Calculated properties

r2SCAN+rVV10 predicts that PdN4H12I8 (P21/m) has a distance between the nearest nitrogen and hydrogen atoms of 1.02 Å, a distance between the nearest palladium and nitrogen atoms of 2.05 Å, a distance between the nearest hydrogen and iodine atoms of 2.66 Å and a nearest-neighbour spacing d(I–I) of 2.81 Å.

r2SCAN gives Ca2MgPt2Sn3 (Cm) a single-crystal elastic constant C11 of 111 GPa, a single-crystal elastic constant C12 of 45.6 GPa, a single-crystal elastic constant C13 of 43.5 GPa, a single-crystal elastic constant C22 of 130 GPa, a single-crystal elastic constant C23 of 74.7 GPa and a single-crystal elastic constant C33 of 105 GPa.